Zr2HF [P-4m2, tetragonal], under 6 GPa pressure
functional: DFT-PBE
atomic volume: 13.9 Å³/atom